compound  space group  system  theory  remark  result
amorphous Ga-Zn oxide (Ga:Zn = 1:5)  -  O atom (bonded to 4 Zn; 3.07 Å from the defect) at interstitial H (charge +1; as a hydroxyl; nearest metals Zn at 2.4 Å, Zn at 2.4 Å, Zn at 2.5 Å, Zn at 2.6 Å and Zn at 2.8 Å)  LAK on r2SCAN geometries  such values missed their lab check; a learned potential made the glass; includes a lasting rearrangement of the glass  C_Q(¹⁷O) 3.50 MHz
perovskite (SrTiO3)_8 containing 2 Sr-site Ca and 2 Ti-site Zr  -  one quasi-random cell, stress-free, space group P1  r2SCAN+rVV10  not checked against measurements  mean bond distance around Zr 2.070 Å; shortest nearest-neighbour bond length at Zr sites 2.020 Å; effective co-ordination number of zirconium 6; maximum displacement of zirconium atoms from their ideal sites 0.06 Å; maximum displacement of oxygen atoms from their ideal sites 0.58 Å
hydroxylated (0001) face of La2O3 in the hexagonal phase with an areal density of 10.0 OH per nm²  -  band of the O-H stretch of weakly hydrogen-bonded OH bonded to Hf and two La (one mode per cell) at the reacting site before the step O-H* + O-HfCl3* → (O)2HfCl2* + HCl (earlier: HfCl4 binds at O-H and loses Cl as HCl), 1.2 nm² cell  r2SCAN+rVV10  one of several forms of this termination  ⟨d⟩ of the stretching bonds 0.969 Å; bond-projected interatomic force constant in Cartesian coordinates 46.4 eV/Å²; hydrogen-to-chlorine distance in the hydrogen bond 2.63 Å
silicon and cerium co-doped Hf0.5Zr0.5O2, monoclinic P21/c polymorph, 3.12% and 3.12% of cation sites respectively  -  stress-free, one quasi-random Hf15Zr15SiCeO64 cell  HSE06 on r2SCAN+rVV10 geometries  not checked against measurements  calculated energy band gap (counting any defect levels) 4.1 eV
perovskite BaZrO3 with 2 Nd for Ba and 1 Ba vacancy in 8 formula units  -  lowest arrangement found, stress-free, space group Pmm2, pseudocubic axes a ≤ b ≤ c  PBEsol on r2SCAN+rVV10 geometries  not checked against measurements  average Born effective charge of Nd along the a axis 3.97 e; average Z*bb(Nd) 3.97 e; average c-axis Born charge of neodymium 3.95 e; average Born effective charge of Ba along the a axis 2.67 e; average Z*bb(Ba) 2.73 e; average c-axis Born charge of barium 2.76 e
α-cristobalite SiO2(101) with 4.9 single silanols per nm²  -  Al atom (in C2H6AlO; bonded to O and C, and to 2 O of the surface) of the adsorbed product of the step O-AlMe2* + N2O → O-AlMe(OMe)* + N2 (earlier: AlMe3 monomer binds at O-H and loses Me as CH4), coverage 0.61 per nm²  r2SCAN on r2SCAN+rVV10 geometries  the product may have lower forms  atoms-in-molecules (AIM) charge on Al in the ground state 2.42 e; final-state partial charge on Al from Bader analysis, including the charge of the core hole 2.76 e; Bader electrons gained by the adsorbate upon core-hole creation (overestimates the charge transfer) 0.24
clean (110) surface of InP  -  reaction Si2Cl6 → SiCl3* + SiCl3* (dissociative adsorption; SiCl3 = trichlorosilyl), 1.47 nm² cell  ωB97M-V//r2SCAN+rVV10  not checked against measurements  overall reaction energy, from the separated reactants to the product -1.93 eV
a single Pd adatom on bare RuAl(110)  -  unreacted with the surface  r2SCAN+rVV10  this method missed its lab check; the program warned about an electronic state; the slab's magnetism may be an artefact  binding energy relative to the free atom (positive = bound) 4.31 eV
Ru(acac)3 adsorbed on Ru(10-15) precovered with 5.9 Si per nm²  -  1.69 nm² cell, acac: acetylacetonate  r2SCAN+rVV10//rev-vdW-DF2  the same calculation in rev-vdW-DF2 missed its lab check on clean surfaces  adsorption energy E_ads (negative = bound) -2.24 eV
monoclinic ZrO2  P21/c  Al on Zr's site next to N on O's site, charge +1, spin 1/2, on the O site with 3 Zr at a mean 2.09 Å, about C1 symmetry, nucleus: N with 1 O at 1.39 Å, 1 Al at 1.93 Å and 1 Zr at 2.24 Å, part of the defect and with the most spin  r2SCAN on HSE06 geometries  this charge is never the stable one; in a test radical the isotropic part was over 25% off the all-electron value  ¹⁴N isotropic hyperfine coupling constant 56.9 MHz; axial part b of the ¹⁴N hyperfine interaction (A∥ = a_iso + 2b) 41.6 MHz
GaN  -  Fe_Ga–Zn_Ga complex, charge 0, spin 2, about C1 symmetry, nucleus: Ga with 4 N at 1.94 to 1.97 Å, 3.21 Å from the atom with the most spin  PBEsol on HSE06 geometries  -  ⁶⁹Ga quadrupole coupling constant 9.09 MHz; atomic spin population (Voronoi partitioning) 0.014 electrons
Ir(Me-amd)(CO)2 adsorbed on Ir(111) precovered with 6.2 CN per nm²  -  1.61 nm² cell, Me-amd: N,N'-dimethylacetamidinate  RPBE//rev-vdW-DF2  the same calculation in rev-vdW-DF2 missed its lab check on clean surfaces; the layer rearranges into a higher form than its reference, and a lower one may exist; the search may have missed a lower arrangement of the layer  adsorption energy E_ads (negative = bound) -3.01 eV
a free-standing (001) film of 6 cation layers cut from monoclinic (P21/c) ZrO2  -  2×1 cell, bare, doped with 1 Ba for Zr and 1 O vacancy per 54 Å² cell, dopants in the second cation layer  one-shot HSE06 on r2SCAN+rVV10 orbitals and geometries  not checked against measurements; includes a lasting rearrangement of the host; the k-mesh can miss a band edge  dopant-side surface ionization potential 8.35 eV; IE (face away from the dopants) 8.86 eV; EEA at the dopant-side face 2.85 eV; electron affinity (EA) at the face farther from the dopants 3.36 eV; calculated energy band gap (counting any surface states) 5.5 eV
amorphous Ga-Zn oxide (Ga:Zn = 1:2)  -  Zn atom (bonded to 4 O; 3.46 Å from the defect) at interstitial H (charge +1; as a hydroxyl; nearest metals Zn at 2.3 Å, Zn at 2.4 Å, Ga at 2.5 Å, Zn at 2.5 Å and Zn at 2.5 Å)  r2SCAN  such values missed their lab check; a learned potential made the glass  C_Q(⁶⁷Zn) 5.6 MHz; electric-field-gradient (EFG) asymmetry η 0.80
Zn_5 on 2D hexagonal BN (monolayer)  -  unreacted with the surface  r2SCAN+rVV10  this method missed its lab check; a larger cell may hold a lower, longer shape  energy of the heaped or upright form relative to the flat-lying form -0.46 eV
Mo  Im-3m  decohesion at a (100) layer of selenium atoms substituting for molybdenum, 2.52 Se per nm² or 1 per 4 primitive cells of the plane, neutral cell, cut between atomic planes 1.58 Å apart  r2SCAN  this method missed its lab check; r2SCAN probably overstates the clean faces' magnetism  change in relaxed cleavage energy per selenium atom (energy of segregation from the crystal to the cleaved surface, negative means embrittlement) -3.23 eV; relative change in relaxed cleavage energy compared with the pristine crystal -19.1 %
amorphous In-Ga mixed oxide with a molar In-to-Ga ratio of 3:1  -  O atom (neighbours Ga at 1.85 Å (which has 4 O), In at 2.10 Å (5 O), In at 2.19 Å (5 O), In at 2.64 Å (6 O)), defect-free, quenched sample 6, 1 eV broadening, energy scale calibrated to ZnO's measured peak  r2SCAN with half a core hole  not checked against measurements; a learned potential made the glass  X-ray absorption cross-section σ at O K-edge peak 1 of 3 0.94 Mb; O K-edge XANES peak height (absolute cross section, 2nd of 3 peaks) 1.20 Mb; O K-edge absorption cross section at the 3rd of 3 peaks 0.51 Mb
amorphous In-Zn mixed oxide with a molar In-to-Zn ratio of 1:3  -  O atom (bonded to 4 Zn; 3.16 Å from the defect) at an O vacancy holding one H (charge -1; as H on metal; the missing O was bonded to 2 In and 1 Zn; nearest metals Zn at 1.9 Å, In at 2.1 Å, In at 2.2 Å, Zn at 2.6 Å and Zn at 2.9 Å)  LAK on r2SCAN geometries  such values missed their lab check; a learned potential made the glass; it may ionize in a larger cell; metals trap two of the electrons, and in HSE06 such forms are almost never as stable as charge +1; the sign means little, as η is near 1  C_Q(¹⁷O) 1.94 MHz
amorphous In-Ga-Zn oxide (In:Ga:Zn = 3:1:1)  -  O atom (bonded to 2 In and 1 Zn; 3.82 Å from the defect) at an O vacancy (charge 0; the missing O was bonded to 3 In and 1 Zn; nearest metals In at 2.0 Å, In at 2.1 Å, Zn at 2.5 Å, In at 2.7 Å and Zn at 2.9 Å)  HSE06 on r2SCAN geometries  such values missed their lab check; a learned potential made the glass; it may ionize in a larger cell  C_Q(¹⁷O) 6.29 MHz
amorphous In-Ga mixed oxide with a molar In-to-Ga ratio of 1:2  -  H that isn't a hydroxyl's at an O vacancy holding one H (charge 0; with one electron trapped on metals)  r2SCAN  not checked against measurements; a learned potential made the glass; such forms are almost never the stable ones; some sites may ionize in a larger cell; some sites have a separate and much higher structure than the next lower charge's  isotropic part of the hydrogen-1 hyperfine tensor averaged over 22 sites 52 MHz; lowest ¹H Fermi contact hyperfine coupling among 22 sites 4.0 MHz; max. a_iso(¹H) over 22 sites 176 MHz; 1σ scatter of the ¹H Fermi contact coupling over 22 sites 54 MHz; mean isotropic hyperfine coupling constant of ¹H over the 7 sites bonded to 2 Ga 19 MHz; mean isotropic hyperfine coupling constant of ¹H over the 3 sites bonded to 2 In 85 MHz
a-HfO2/a-InGa3Zn2O8 stack  -  Ga atom (bonded to 4 O at 1.76 to 1.89 Å; 2.8 Å from the defect's centre; 2.0 Å into the amorphous InGa3Zn2O8 from the interface) at an O vacancy with added F (charge +1; 1.1 Å into the amorphous InGa3Zn2O8 from the interface) in a stack  PBEsol ΔSCF on HSE06 geometries  atoms' shifts narrowly missed their lab check; one small model of the interface; includes a wider rearrangement of the stack  Ga 2p binding energy shift with respect to the same atom without the defect 0.28 eV; ΔEB^initial(Ga 2p) vs. the same atom without the defect 0.27 eV; ΔEB^final(Ga 2p), screening term only, vs. the same atom without the defect 0.01 eV
hydroxylated w-ZnO(10-10) (3.0 terminal OH, 3.0 bridging OH and 3.0 H2O per nm²)  -  reaction O-H* + ZnEt2 → O-ZnEt* + C2H6 (first ligand exchange), 1.34 nm² cell  r2SCAN+rVV10  this method missed its lab check on barriers  activation energy with respect to the adsorbed reactant 0.48 eV; relative energy of the transition state (zero = separated reactants) -0.36 eV; ΔE‡_rev (adsorbed products) 1.55 eV; overall energy barrier including desorption (largest rise from any state to a later one) 0.48 eV
uncoated AlN(10-10) substrate  -  ordered monolayer of the thiol C12H10S (R-SH → RS* + H*, R = biphenyl-4-yl, H* on a surface anion)  r2SCAN+rVV10 on rev-vdW-DF2 geometries  this kind of calculation missed its lab check  most stable coverage by energy per molecule (among 2.59, 3.24 and 4.32) 3.24 molecules/nm²
Ti at the coincidence interface of Ir(111) with N-terminated wurtzite AlN(000-1)  -  one solute atom per 0.77 nm², matched at 4:3 surface cells, rotated by 30°, AlN strained by 1% and 1%  RPBE  not checked against measurements; an idealized interface, with no sites tried inside the AlN  lowest segregation energy, referenced to a substitutional site in bulk Ir (negative values favour segregation) -0.28 eV
HF-induced Si–H bond breaking in the silicon model cluster SiH(SiH3)2–H in water  -  no further explicit waters, etchant at 1 mol/L, direct path with no adduct  ωB97M-V/SMD//B3LYP-D4  this method missed its lab check  gas-phase electronic contribution to ΔG‡ at 25 °C 142.2 kJ mol⁻¹; continuum solvation contribution to ΔG‡ at 25 °C -3.9 kJ mol⁻¹; contribution of the zero-point energy change to the free energy of activation at 25 °C 1.5 kJ mol⁻¹; thermal enthalpy term in the activation free energy at 25 °C -2.2 kJ mol⁻¹; entropic component of the activation free energy (−TΔS, 25 °C) 31.7 kJ mol⁻¹
bare (-111) surface of monoclinic HfO2  -  I atom (in I3Si; bonded to Si) of reacted SiI4 (split into I3Si (on Hf and O) and I (on Hf)), coverage 0.76 per nm²  PBEsol ΔSCF on r2SCAN+rVV10 geometries  its lab check passed, but had no case like this; other products may be lower  I 3d5/2 BE (vs. E_vac of the adsorbate-free surface, one-point calibration to experiment) 625.91 eV
YAG (Y3Al5O12)  Ia-3d  point defect Cr_i, in the growth that favours it most, with chemical potentials relative to the elements of 0 eV for Cr  r2SCAN with HSE06 band edges  a lower state may be missing; an unsure finite-size correction; not checked against measurements  charge-state +6 formation energy (EF at the VB maximum) -7.22 eV; charge-state +5 formation energy (EF at the VB maximum) -7.75 eV; charge-state +4 formation energy (EF at the VB maximum) -7.53 eV; charge-state +3 formation energy (EF at the VB maximum) -6.29 eV; defect formation enthalpy with the Fermi energy at midgap 3.09 eV
the aqueous cleavage of the Si-O bond of SiF3-OSn(OH)3 (a cluster model of a silicate of Sn) by HF  -  3 further explicit waters, etchant at 1 mol/L, associative path  ωB97M-V/C-PCM//B3LYP-D4  this method missed its lab check; includes the metal's uptake of water; the metal may hold too few waters; forms with a further bridge, which can be much lower, were left out  Gibbs free energy of the reactant complex relative to the separated reactants at 25 °C -47.4 kJ mol⁻¹; Gibbs free energy of the first transition state (Si-F bond formation and H transfer) relative to the separated reactants at 25 °C -24.3 kJ mol⁻¹; relative free energy ΔG of the adduct IM1 at 25 °C (separated reactants taken as zero) -50.0 kJ mol⁻¹; relative Gibbs energy of TS2 (2 H transfers, 25 °C, separated reactants = 0) -25.7 kJ mol⁻¹; relative Gibbs energy of the adduct INT2 (25 °C, separated reactants as zero) -41.5 kJ mol⁻¹; ΔG‡ for Si-O bond formation via TS3 measured from the separated reactants at 25 °C -33.6 kJ mol⁻¹
bare Rh(111)  -  band of the symmetric Rh-Si stretch of SiH bonded to three Rh (one mode per cell) at the reacting site after the step SiH2Cl* → SiH2* + Cl* (earlier: SiH2Cl2 dissociates at its bond to Cl), 1.0 nm² cell  r2SCAN+rVV10  not checked against measurements; the product may have lower forms  out-of-plane IR intensity per cell 2.4 km/mol
beta-Si3N4  P63/m  C on N's site next to interstitial H, on the N site with 3 Si neighbours at a mean 1.74 Å, net spin 1 μB at charge -1 and 0 μB at charge -2, in a metastable form at charge -1  DD-r2SCAN  one charge is never the lowest (negative U); the pair isn't bound at some charges  charge-state transition level (2-/-) referenced to the VBM 3.84 eV; charge-state transition level (2-/-) under the CBM 3.11 eV
O vacancy with added S near the amorphous SiO2/amorphous InGaZnO4 interface  -  0.8 Å into the amorphous InGaZnO4 from interface 1  r2SCAN  one site in one model; a lower structure may be missing; includes a wider rearrangement of the stack; not checked against measurements  energy required to remove the S atom to a free neutral atom at fixed defect charge +2 2.39 eV
gas-phase conversion of SiI2(CH3)2 to SiI3CH3 via protonolysis by HI with release of CH4  -  -  ωB97M-V//ωB97X-D3(BJ)  this method missed its lab check on activation energies  activation enthalpy ΔH‡ at 298 K for the singlet pathway from isolated reactants 189.2 kJ mol⁻¹